First-principles data

GGA-PBEsol gives PbTe3 (P4/mmm, tetragonal) (at the lattice parameters of SnTe3) a softest optical mode frequency at q = 0 (negative if unstable) of 31.64 cm^-1.

optPBE-vdW gives CaSrSTe (R3m, rhombohedral) a harmonic average of the effective mass of holes over crystal directions of 0.433 mₑ.

HSE gives Al2SiTe (I-42d) (+0.75% shear strain between [001] and [100]) a softest optical mode frequency at q = 0 (negative if unstable) of 80.11 cm^-1.

HSE gives CaAl2Te4 (I422, tetragonal) a ΔEf of -0.91 eV atom⁻¹.

HSE predicts that LiGaSeS (I212121) has an atomic volume of 21.6 Å^3/atom.

r²SCAN+rVV10 gives Ge2S3Se (Pm) (on the lattice of Hf2S3Se) a mean NN distance of 2.486 angstrom and an average of the 6 shortest interatomic distances from the Ge site of 2.515 angstrom.

HSE predicts that PbSn2S2Se (Cmc21, orthorhombic) has a calculated band gap of 1.16 eV.

r²SCAN predicts that Ti2W3N5 (P-6m2, hexagonal) has an electron-phonon resistivity at 300 K of 47.8 μΩ·cm.

LDA gives IrSF (P3m1, trigonal) a calculated minimum direct band gap of 1.940 eV.

HSE predicts that CuAlF6 (R-3) has a ΔEf of -2.58 eV atom⁻¹.

DD-r²SCANH predicts that IrSbS (Pca21, orthorhombic) has a calculated band gap of 1.65 eV.

HSE gives Ir4Cd4AlB (C2/m, monoclinic) a ΔEf of -0.24 eV atom⁻¹.